Calculated properties

reaction H2* + Cl* → HCl* + H* on Ir(111) precovered with 5.8 I per nm², slab area 1.03 × 10⁻¹⁴ cm² per cell by RPBE//rev-vdW-DF2 (remark: it binds differently on the clean surface; the clean surface's value is doubtful) => difference in gas-referenced transition-state energy between the covered and clean surfaces (covered − clean) 0.64 eV
the reaction MoCl5* → MoCl4* + Cl* on Mo(110) precovered with 7.1 CH3 per nm², 1.12 nm² cell by RPBE//rev-vdW-DF2 (remark: the layer rearranges into a higher form than its reference, and a lower one may exist; the clean surface's value is doubtful) => difference in gas-referenced transition-state energy between the covered and clean surfaces (covered − clean) 5.69 eV